DFT results

## sphalerite (ZnS), tungsten interstitial defect
HSE results
shortest W–S separation, defect charge +3: 2.57 Å
shortest W–Zn separation, defect charge +2: 2.55 Å
shortest W–Zn separation, defect charge +1: 2.53 Å
shortest W–Zn separation, defect charge 0: 2.53 Å
shortest W–S separation, defect charge -1: 2.40 Å